When Hf0.5Zr0.5O2 (polar orthorhombic, No. 29) doped with La and V on 9.38% and 9.38% of the cation sites respectively (fully relaxed Hf13Zr13La3V3O64 supercell, one special quasi-random structure) is calculated with r²SCAN (remark: not checked against measurements; the polar phase is strongly distorted), the ⟨ε∞⟩ is 4.98.
We ran r²SCAN on an O atom (bonded to 2 In and 1 Zn; 3.35 Å from the defect) at an O vacancy holding one H (charge -1; as H on metal; the missing O was bonded to 1 In, 1 Ga and 2 Zn; nearest metals Ga at 1.5 Å, Zn at 1.9 Å, In at 2.0 Å, Zn at 2.7 Å and Zn at 2.8 Å) in amorphous In-Ga-Zn-O (In:Ga:Zn = 5:1:6) (remark: such values missed their lab check; a learned potential made the glass; it may ionize in a larger cell; metals trap two of the electrons, and in HSE06 such forms are almost never as stable as charge +1) and found that its ¹⁷O C_Q is 4.53 MHz and its asymmetry parameter of the nuclear quadrupole interaction is 0.54.
When heavily germanium-doped ZnO (P63mc, 2.78% of the zinc replaced, 1.2×10²¹ dopant atoms/cm³) (periodic impurity array (q = 0), undoped r2SCAN latt. params., site sym. 3m, w/o SOC) is calculated with HSE06 on r²SCAN geometries (remark: this method missed its lab check; another form is close in energy, and other methods may prefer it), the rigid-band blue shift of the absorption edge of the undoped host at the same electron density is 1.887 eV, the m*e,opt of the undoped host in the RBA at matched carrier density is 0.533 m0 and the unscreened intraband plasma energy ħω_p of the dopant-free host with the Fermi level rigidly shifted to the same electron density is 2.47 eV.
When Mg migration by the interstitial mechanism in NbC [Fm-3m] is calculated with r²SCAN, the Bader charge on Mg in the most stable configuration is 1.56 e, the m_Mg, lowest-energy state is 0 Bohr magnetons, the ground-state relaxation volume is 18.3 Å³, the shortest Mg-C distance in the lowest-energy state is 2.01 Å and the shortest Mg-Nb distance in the lowest-energy state is 2.34 Å.
We ran GGA-PBEsol on polar orthorhombic (Pca21) HfO2 with Y on 12.5% of the cation sites and compensating vacancies on 3.12% of the O sites ((111) film at +2% biaxial strain, one quasi-random Hf28Y4O62 cell, uniform polarization reversal with oxygen crossing the cation planes, through Pbcm) (remark: the same calculation in r2SCAN+rVV10 missed its lab check; real films switch at far lower fields) and found that its intrinsic coercive field for forward switching, from the steepest slope of the energy path is 22.9 MV/cm and its Ec,int from the path's maximum slope, backward direction is 30.5 MV/cm.
When a Ga atom (bonded to 4 O; 2.49 Å from the defect) at an O vacancy holding two H (charge +2; as one H on metal and a hydroxyl; the missing O was bonded to 4 Zn; nearest metals Zn at 1.9 Å, Zn at 2.0 Å, Zn at 2.4 Å, Zn at 2.7 Å and Zn at 3.5 Å) in a-GaZnO (Ga:Zn = 1:5) is calculated with LAK on r²SCAN geometries (remark: such values missed their lab check; a learned potential made the glass; the sign means little, as η is near 1), the C_Q (e²qQ/h) of ⁷¹Ga is 14.6 MHz.
We ran r²SCAN on HSE06 geometries on lanthanum at the zirconium position paired with an oxygen vacancy in m-ZrO2 (charge 0, spin 1/2, on the O site with 3 Zr at a mean 2.09 Å, about C1 symmetry, nucleus: O with 3 Zr at 2.09 to 2.16 Å and 1 La at 3.13 Å, 4.63 Å from the atom with the most spin) and found that its ¹⁷O quadrupole coupling constant is -1.33 MHz and its atomic spin population (Voronoi partitioning) is 0.034 electrons.
When Mo-substituted rutile GeO2 (P42/mnm) ([Mo] = 7.5×10²⁰ cm⁻³, 2.08% of Ge sites) (neutral dopants in a periodic supercell, undoped r2SCAN lattice parameters, without SOC) is calculated with TASK on r²SCAN geometries (remark: not checked against measurements), the calculated mean energy of the lowest majority-spin impurity band in the gap above the valence band edge is 1.21 eV, the calculated onset of the lowest majority-spin impurity band in the gap relative to E_VBM is 1.21 eV, the calculated EIB,top − E_VBM for the lowest majority-spin in-gap impurity band is 1.22 eV, the occupancy of the lowest majority-spin impurity band in the band gap is 100 %, the share on Mo of the lowest majority-spin impurity band in the gap is 80 % and the Mo neighbor projection of the lowest majority-spin in-gap impurity band is 7 %.
When GaN (wurtzite), Ca content 16.7% and Sn content 16.7% of cation sites (fully relaxed Ga32Ca8Sn8N48 supercell, one special quasi-random structure) is calculated with HSE06 on r²SCAN+rVV10 geometries (remark: this method missed its lab check), the calculated bandgap (counting any defect levels) is 1.6 eV.
When the band of the bend of CH bonded to two C, Pt and Ru (the 8th highest in wavenumber of 8 such; 2 modes per cell) at the reacting site after the step Pt(MeCp)Me3 → C9H15Pt* + H* (Pt(MeCp)Me3 dissociates at a C-H bond of the ring's methyl) on Ru(0001) (clean) (slab model with a cell area of 1.0 nm²) is calculated with r²SCAN+rVV10 (remark: such values missed their lab check in r2SCAN+rVV10; the product may have lower forms), the harmonic vibrational frequency of the band's lowest mode is 691 cm-1 and the ν̃_harm of the band's highest-wavenumber component is 713 cm-1.
When a surface Ti atom (bonded to 5 N, and to N of the adsorbate; 0.2 Å above the adsorbate-free surface's top heavy atom) beside the adsorbed product of the step SiH3(NiPr2) → SiH3* + NiPr2* on pristine TiN (100) facet (at a coverage of 0.86/nm²) is calculated with RPBE ΔSCF on r²SCAN+rVV10 geometries (remark: its lab check passed, but had no case like this; its calibration, in a metal, may not carry over; the product may have lower forms), the Ti 2p3/2 core-level binding energy (CLBE, Fermi-level reference, aligned to one measured peak) is 455.25 eV.
We ran rev-vdW-DF2 on the reaction Al(CH3)2ClI(a) + Cu(a) → Al(CH3)ClI(a) + Cu(CH3)(a) on Al/Cu-terminated (101) θ-CuAl2 and found that its Al-C separation at the saddle point for the dissociating bond is 2.56 Å, its dTS(C-Cu), forming bond is 2.03 Å, its transition-state imaginary-mode wavenumber with immobile slab atoms, sign dropped is 113 cm-1, its net QTAIM charge on the adsorbate in the transition state is -1.33 e and its zero-point energy contribution to the forward activation barrier is -0.02 eV.
When Al on Y's site next to N on O's site in cubic Y2O3 [Ia-3] (charge 0, spin 1/2, on the Y site with 6 O at a mean 2.28 Å, about C1 symmetry, nucleus: O with 4 Y at 2.22 to 2.31 Å, 4.69 Å from the atom with the most spin) is calculated with r²SCAN on HSE06 geometries (remark: in a test radical the isotropic part was over 25% off the all-electron value), the isotropic hyperfine interaction with the oxygen-17 nucleus is -4.38 MHz and the ¹⁷O dipolar hyperfine coupling T (A∥ = a_iso + 2T) is -1.60 MHz.
We ran rev-vdW-DF2//r²SCAN+rVV10 on the reaction In(NMe3)* + 3 F* → In vacancy + InF3(NMe3)(g) at a top In atom (originally bonded to 3 O and 3 F) on fluorine-terminated bixbyite-type In2O3(111) with a F surface density of 3.4 nm⁻² (in-plane supercell area: 1.78 nm2) (remark: not checked against measurements; a state may be metastable) and found that its energy change on desorption of the etch product is 4.57 eV.
When an O atom (bonded to 1 In and 2 Ga; 2.74 Å from the defect) at interstitial H (charge -1; as a hydroxyl; nearest metals Ga at 2.4 Å, In at 2.5 Å, In at 2.6 Å, Ga at 2.6 Å and Ga at 2.8 Å) in a-InGaO (In:Ga = 1:1) is calculated with HSE06 on r²SCAN geometries (remark: such values missed their lab check; a learned potential made the glass; it may ionize in a larger cell; metals trap two of the electrons, and in HSE06 such forms are almost never as stable as charge +1; includes a lasting rearrangement of the glass), the ¹⁷O C_Q is 5.01 MHz.
We ran HSE06-D3(BJ)//r²SCAN+rVV10 on the etch step (*Ge)GeF3 + H(g) → *Ge• + GeHF3(g) (H• breaking the last Ge-Ge back bond; once the site has reacted with 2 F2) on Ge(110) with every top Ge atom bearing a single F (in-plane supercell area: 1.36 nm2) (remark: this method missed its lab check on barriers; a barrierless path may exist; its electronic state is in doubt; other bonds change too; semilocal DFT tends to lower or remove radicals' barriers) and found that its barrier for the reverse step, starting from the adsorbed products is 2.97 eV.